DFT results

Gd-doped wurtzite Al0.75Sc0.25N with Gd on 16.7% of cation sites, σ = 0, single SQS configuration, Al28Sc12Gd8N48
functional: DFT (PBEsol)
remark: the same calculation in r2SCAN+rVV10 missed its lab check
ε∞ perpendicular to c: 5.85
ion-clamped dielectric constant parallel to c: 6.08

wurtzite Al0.75Sc0.25N with Zn on 8.33% of the cation sites and O on 8.33% of the anion sites, stress-free, one quasi-random Al32Sc12Zn4N44O4 cell
functional: r²SCAN+rVV10
remark: this method missed its lab check
ε∞ perpendicular to c: 4.79
ion-clamped dielectric constant parallel to c: 4.98